Computed values

crystal	system	theory	remark	¹⁷O quadrupole coupling constant (C_Q) [MHz]
underdense amorphous InGaZnO<sub>4</sub> of density 5.24 g/cm³	O atom (bonded to 1 In, 1 Ga and 2 Zn; 3.61 Å from the defect) at interstitial H (charge -1; as a hydroxyl; nearest metals Ga at 2.5 Å, Ga at 2.7 Å, In at 2.7 Å, Ga at 3.3 Å and Zn at 3.3 Å)	HSE06 on r2SCAN geometries	such values missed their lab check; a learned potential made the glass; metals trap two of the electrons, and in HSE06 such forms are almost never as stable as charge +1; includes a lasting rearrangement of the glass	2.48